DFT results

Au5Ag4 (I4/mmm, tetragonal) was studied in r²SCAN, where its formation energy equals -0.06 eV atom⁻¹. Ti2Ru2CoCuAl2 (P-4m2, tetragonal) was studied in PET-OMat-S (machine-learned potential), where its formation energy equals -0.61 eV atom⁻¹. Within TM, NiCu5 (P-3m1, trigonal) (remark: doubtful: it includes the strain energy of another functional's geometry) is found to have a formation energy of 0.00 eV atom⁻¹. Within MACE-MPA-0 (machine-learned potential), Hf2TaNiSi4 (Pmm2, orthorhombic) is found to have a formation energy of -0.37 eV atom⁻¹. RuFeP2 (P2_1/m, monoclinic) was studied in SCAN+rVV10 (remark: doubtful: it includes the strain energy of another functional's geometry), where its formation energy equals -0.55 eV atom⁻¹. Within AM05, Cu2CdTiTe4 (I-42m, tetragonal) is found to have a formation energy of -0.15 eV atom⁻¹. Within r²SCAN, SnHg4S5 (P3m1, trigonal) (remark: doubtful) is found to have a formation energy of -0.18 eV atom⁻¹. Within PET-OMAD-S (machine-learned potential), LiAlC (P6_3/mmc, hexagonal) is found to have a formation energy of 0.08 eV atom⁻¹. Within GGA-PBEsol, Ti2CoNi (I4/mmm, tetragonal) is found to have a formation energy of -0.25 eV atom⁻¹. InGa4P3Bi2 (R3m, rhombohedral) was studied in MACE-MPA-0 (machine-learned potential), where its formation energy equals -0.14 eV atom⁻¹. Within PET-OMat-S (machine-learned potential), SnSbSe (Pnna, orthorhombic) (remark: doubtful: it includes the strain energy of another functional's geometry) is found to have a formation energy of -0.16 eV atom⁻¹. Ag2CuSiTe4 (I-42m, tetragonal) was studied in BLYP (remark: doubtful: it includes the strain energy of another functional's geometry), where its formation energy equals 0.00 eV atom⁻¹. Within GGA-PBEsol, VCo3Ni2 (C2/m, monoclinic) (remark: doubtful) is found to have a formation energy of -0.10 eV atom⁻¹. C3H3N7S3 (P-1, triclinic) was studied in rVV10, where its formation energy equals 0.26 eV atom⁻¹. Ge2Cd2SeTe3 (P3m1, trigonal) was studied in r²SCAN+rVV10, where its formation energy equals -0.08 eV atom⁻¹. Within GGA-PBEsol, CoPt3Mn4 (C2/m, monoclinic) (remark: not the ground state) is found to have a formation energy of 0.04 eV atom⁻¹.